DFT results

[DFT-PBEsol] amorphous SiO2 with 4.1 OH per nm², band of the Si-O stretch of OH bonded to Si (mixed with the bend of OH bonded to Si; motion of the slab's own bonds; the higher in wavenumber of 2 such; 2 modes per cell) at the reacting site after the step O-H* + Si(nPr)(OMe)3 → O-Si(OMe)3* + C3H8, 1.5 nm² cell (remark: not checked against measurements; one small patch, and a learned potential made the glass; the product may have lower forms): infrared intensity (per cell, field normal to the surface) = 90 km/mol